* trigonal KScS2 [P-3m1, #164]: PBEsol B_0 52 GPa